Calculated properties

Formula; System; Functional; Remark; Area-normalised count of contacts from film zirconium to electrode copper [per nm²]; Shortest Zr(film)–Cu(electrode) distance [Å]; Average length of interfacial contacts between Zr atoms of the film and Cu atoms of the electrode [Å]; Area-normalised count of contacts from film titanium to electrode copper [per nm²]; Shortest Ti(film)–Cu(electrode) distance [Å]; Average length of interfacial contacts between Ti atoms of the film and Cu atoms of the electrode [Å]
tetragonal P4mm PbZr0.5Ti0.5O3(001) ferroelectric capacitor with Cu(001) electrodes under short-circuit boundary conditions; 17 cation planes thick, ending in (Zr,Ti)O2, ordered alloy, fcc Cu strained to fit the film, abrupt single-domain model, at the interface that the polarization points toward; r2SCAN+rVV10; not checked against measurements; 15.7; 2.57; 3.21; 12.6; 2.89; 2.93